crystal & symmetry & case & theory & remark & result \\
\hline
InGaSe₂ & #23 & +2% biaxial strain in the (001) plane, other dimensions held & HSE06@PBE & - & calculated energy band gap 0.69 eV \\
InGa₂N₃ & #44 & at 1 GPa & PBEsol & - & B0 172 GPa \\
GeSi2O6 & C2 & -0.5% biaxial strain in the (001) plane & PBEsol & - & strain energy 0.307 meV per atom; average in-plane stress (σxx + σyy)/2 (tensile > 0) -0.377 GPa \\
GeS & - & 2D sheet, -1.5% uniaxial strain along a shortest lattice vector & SevenNet-0 (machine-learned potential) & without LO-TO splitting & highest Γ-point phonon frequency 225 cm⁻¹ \\
BaSrTi2O6 & Imm2 & - & r²SCAN & doubtful: it includes the strain energy of another functional's geometry & formation enthalpy -3.46 eV per atom \\
Ga₄NPAs₂ & #111 & Imm2 order with 100% unlike pairs & PW91 & doubtful: it includes the strain energy of another functional's geometry & formation enthalpy -0.19 eV per atom \\
Sn₂Si₃Ge₅ & #5 & - & GLLB-SC & - & hole conductivity effective mass (directional harmonic mean) 0.112 m_0 \\
LiZrNbCo & #25 & - & r²SCAN & - & V/N 15.7 Å³/atom \\